First-principles data

CaCuGe₂(1 3 1) slab in Cmcm / r²SCAN / ΔE_H₂O* (r2SCAN): -0.81 eV / ΔE_NH₃* (r2SCAN): -0.90 eV / E_ads(H₂O) − E_ads(NH₃) (r2SCAN): 0.091 eV
DyRh3B in Pm-3m, (100) surface, slab: large / r²SCAN / ΔE_H₂O* (r2SCAN): -0.71 eV / ΔE_NH₃* (r2SCAN): -0.93 eV / E_ads(H₂O) − E_ads(NH₃) (r2SCAN): 0.22 eV
Rb₂CuF₅(0 0 1) slab in Pnma / r²SCAN / ΔE_H₂O* (r2SCAN): -0.52 eV
Ba₂CuIrO₆(1 0 1) slab in I4/m / r²SCAN / ΔE_H₂O* (r2SCAN): -0.73 eV / ΔE_NH₃* (r2SCAN): -0.57 eV / E_ads(H₂O) − E_ads(NH₃) (r2SCAN): -0.158 eV
TaNi15Cu4 in P4/mmm, (115) surface / r²SCAN / ΔE_H₂O* (r2SCAN): -0.97 eV / ΔE_NH₃* (r2SCAN): -1.31 eV / E_ads(H₂O) − E_ads(NH₃) (r2SCAN): 0.348 eV
awaruite (FeNi₃), (1 1 1) facet / r²SCAN / ΔE_H₂O* (r2SCAN): -0.52 eV / ΔE_NH₃* (r2SCAN): -0.90 eV / E_ads(H₂O) − E_ads(NH₃) (r2SCAN): 0.373 eV
CaCu₄Al₂ in I4/mmm / r²SCAN / ΔE_H₂O* (r2SCAN): -0.82 eV / ΔE_NH₃* (r2SCAN): -0.81 eV / E_ads(H₂O) − E_ads(NH₃) (r2SCAN): -0.014 eV
L12 TaIr₃(1 1 1) slab / r²SCAN / ΔE_H₂O* (r2SCAN): -0.96 eV / ΔE_NH₃* (r2SCAN): -1.35 eV / E_ads(H₂O) − E_ads(NH₃) (r2SCAN): 0.387 eV
Gd₃Fe₂Ni₇(0001) slab in R3̄m / r²SCAN / ΔE_H₂O* (r2SCAN): -0.88 eV / ΔE_NH₃* (r2SCAN): -0.93 eV / E_ads(H₂O) − E_ads(NH₃) (r2SCAN): 0.055 eV
beta1-NiZn(1 0 1) slab / r²SCAN / ΔE_H₂O* (r2SCAN): -0.32 eV / ΔE_NH₃* (r2SCAN): -0.73 eV / E_ads(H₂O) − E_ads(NH₃) (r2SCAN): 0.406 eV
MoRu₃(0001) slab in P6₃/mmc / r²SCAN / ΔE_H₂O* (r2SCAN): -0.66 eV / ΔE_NH₃* (r2SCAN): -1.03 eV / E_ads(H₂O) − E_ads(NH₃) (r2SCAN): 0.371 eV
MnNi₁₅Zn₄(1 1 5) slab in P4/mmm / r²SCAN / ΔE_H₂O* (r2SCAN): -0.55 eV / ΔE_NH₃* (r2SCAN): -0.83 eV / E_ads(H₂O) − E_ads(NH₃) (r2SCAN): 0.28 eV
TmCu₂Ge₂(1 0 3) slab in I4/mmm / r²SCAN / ΔE_H₂O* (r2SCAN): -0.86 eV / ΔE_NH₃* (r2SCAN): -1.09 eV / E_ads(H₂O) − E_ads(NH₃) (r2SCAN): 0.233 eV
GaV₃O₉(1 0 0) slab in C2/c / r²SCAN / ΔE_H₂O* (r2SCAN): -1.30 eV
Ni₃RhAl₄ in P4/mmm / r²SCAN / ΔE_H₂O* (r2SCAN): -0.57 eV / ΔE_NH₃* (r2SCAN): -0.89 eV / E_ads(H₂O) − E_ads(NH₃) (r2SCAN): 0.324 eV
Cu3MnTe4 in P-43m, (111) surface / r²SCAN / ΔE_H₂O* (r2SCAN): -0.72 eV
Gd₂FeNi(0001) slab in P6₃/mmc, slab: large / r²SCAN / ΔE_H₂O* (r2SCAN): -0.84 eV / ΔE_NH₃* (r2SCAN): -0.70 eV / E_ads(H₂O) − E_ads(NH₃) (r2SCAN): -0.139 eV
Hf2CuN in Cmcm, (150) surface / r²SCAN / ΔE_H₂O* (r2SCAN): -1.09 eV / ΔE_NH₃* (r2SCAN): -1.26 eV / E_ads(H₂O) − E_ads(NH₃) (r2SCAN): 0.174 eV
Y₃Cu₂(0 1 0) slab in Cmmm / r²SCAN / ΔE_H₂O* (r2SCAN): -0.91 eV / ΔE_NH₃* (r2SCAN): -0.93 eV / E_ads(H₂O) − E_ads(NH₃) (r2SCAN): 0.021 eV
Co₂PS₃(0 0 1) slab in P2₁ / r²SCAN / ΔE_H₂O* (r2SCAN): -0.69 eV / ΔE_NH₃* (r2SCAN): -0.93 eV / E_ads(H₂O) − E_ads(NH₃) (r2SCAN): 0.234 eV
B2 W₀.₅Mo₀.₅(1 0 0) slab in Pm3̄m, slab: large / r²SCAN / ΔE_H₂O* (r2SCAN): -0.89 eV / E_ads(H₂O) − E_ads(NH₃) (r2SCAN): 0.225 eV
SrRu2P2 in I4/mmm, (001) surface / r²SCAN / ΔE_H₂O* (r2SCAN): -0.88 eV / ΔE_NH₃* (r2SCAN): -0.71 eV / E_ads(H₂O) − E_ads(NH₃) (r2SCAN): -0.168 eV
Er5Ru19P12 in P-62m, (22-41) surface / r²SCAN / ΔE_H₂O* (r2SCAN): -1.00 eV / ΔE_NH₃* (r2SCAN): -1.15 eV / E_ads(H₂O) − E_ads(NH₃) (r2SCAN): 0.151 eV
ErFe₃Co₂(0001) slab in P6/mmm, slab: large / r²SCAN / ΔE_H₂O* (r2SCAN): -0.85 eV / ΔE_NH₃* (r2SCAN): -1.02 eV / E_ads(H₂O) − E_ads(NH₃) (r2SCAN): 0.168 eV
MoSn₂(101̄1) slab in P6₂22 / r²SCAN / ΔE_H₂O* (r2SCAN): -0.54 eV / ΔE_NH₃* (r2SCAN): -0.93 eV / E_ads(H₂O) − E_ads(NH₃) (r2SCAN): 0.392 eV
Ca6PtAg5 in Cmmm, (010) surface, slab: large / r²SCAN / ΔE_H₂O* (r2SCAN): -0.83 eV / ΔE_NH₃* (r2SCAN): -0.76 eV / E_ads(H₂O) − E_ads(NH₃) (r2SCAN): -0.070 eV
Ag₈CdAl₂(5 1 1̄) slab in C2/m / r²SCAN / ΔE_H₂O* (r2SCAN): -0.35 eV / ΔE_NH₃* (r2SCAN): -0.67 eV / E_ads(H₂O) − E_ads(NH₃) (r2SCAN): 0.312 eV
ε-Cu₃Sn(0 1 0) slab in Cmcm / r²SCAN / ΔE_H₂O* (r2SCAN): -0.29 eV / ΔE_NH₃* (r2SCAN): -0.52 eV / E_ads(H₂O) − E_ads(NH₃) (r2SCAN): 0.236 eV
CeCo₉Si₄(1 1 0) slab in I4/mcm / r²SCAN / ΔE_H₂O* (r2SCAN): -0.83 eV / ΔE_NH₃* (r2SCAN): -1.00 eV / E_ads(H₂O) − E_ads(NH₃) (r2SCAN): 0.17 eV
Ru₄ZnP₂(1 1 0) slab in I4/mmm, slab: large / r²SCAN / ΔE_H₂O* (r2SCAN): -0.49 eV / ΔE_NH₃* (r2SCAN): -0.96 eV / E_ads(H₂O) − E_ads(NH₃) (r2SCAN): 0.471 eV
TaMoN in P4/nmm, (001) surface / r²SCAN / ΔE_H₂O* (r2SCAN): -0.71 eV / ΔE_NH₃* (r2SCAN): -0.93 eV / E_ads(H₂O) − E_ads(NH₃) (r2SCAN): 0.221 eV
Ta₃W₁₃ in Amm2 / r²SCAN / ΔE_H₂O* (r2SCAN): -0.90 eV / ΔE_NH₃* (r2SCAN): -1.27 eV / E_ads(H₂O) − E_ads(NH₃) (r2SCAN): 0.366 eV